Simulation summary

* Hg2ClI (No. 107), +3% uniaxial strain along [110], other dimensions held: DFT (LDA) (remark: without LO-TO splitting) highest Γ-point phonon frequency 244 cm-1